Calculated properties

HSE06 ΔSCF on r2SCAN+rVV10 geometries predicts that a surface Al atom (bonded to 5 O, and to C of the adsorbate; 1.4 Å below the adsorbate-free surface's top heavy atom) beside reacted AlMe3 (split into C2H6Al (on Al and O) and CH3 (on Al)) on hydroxylated α-Al2O3(1-102), with 4.1 terminal OH and 4.1 bridging OH per nm² (coverage 0.82 per nm²) (remark: its lab check passed, but had no case like this; other products may be lower) has an Al 2p3/2 core-level shift with respect to the substrate line of -0.26 eV.
PBEsol ΔSCF on r2SCAN+rVV10 geometries predicts that an Al atom (in AlCl2; bonded to 2 Cl, and to 2 N of the surface) of the adsorbed product of the step N-H* + AlCl3 → N-AlCl2* + HCl on (101) surface of α-cristobalite SiO2 with NH2 at a coverage of 4.9 nm⁻² (θ = 0.61 nm⁻²) (remark: not checked against measurements; one of several forms of this termination; the surface is metastable, as it has a lower form; the product may have lower forms) has a shift in Al 2p3/2 core ionisation energy relative to aluminum attached to 3 Cl in AlCl3 gas of -3.65 eV.
HSE06 ΔSCF on r2SCAN+rVV10 geometries predicts that an Al atom (bonded to 3 C, and to F of the surface) of intact adsorbed AlEt3 on Si(100)-(2×1):F with F–Si–Si–F dimers (θ = 0.85 nm⁻²) (remark: not checked against measurements; at best metastable, as a reacted form is lower) has a shift in Al 2p3/2 binding energy from that of Al bonded to 3 C in triethylaluminium vapour of -1.16 eV.
r2SCAN ΔSCF on r2SCAN+rVV10 geometries predicts that an Al atom (bonded to 2 C and Cl, and to F of the surface) of intact adsorbed AlMe2Cl on partially F-terminated AlN(0001) (three F to every four top Al atoms) (θ = 1.00 nm⁻²) (remark: not checked against measurements; the slab has an unscreened polarization field; at best metastable, as a reacted form is lower; a bond of the surface opens) has an Al 2p3/2 binding energy shift relative to Al bonded to 2 C and Cl in gas-phase AlMe2Cl of 0.71 eV, an initial-state Al 2p3/2 CLS vs. Al bonded to 2 C and Cl in gas-phase AlMe2Cl of 1.90 eV and a screening contribution to the Al 2p3/2 CLS relative to gas-phase DMACl (Al bonded to 2 C and Cl) of -1.19 eV.